* monoclinic Tl$_{2}$Ta$_{3}$NbO$_{11}$ [No. 15]: r²SCAN calculated density 9.38 g cm⁻³, E$_{compound}$ − E$_{competing}$ phases 9 meV per atom, E$_{coh}$ per atom 6.55 eV/atom
* trigonal AgScTeSe [No. 156]: r2SCAN+rVV10 incompressibility 65 GPa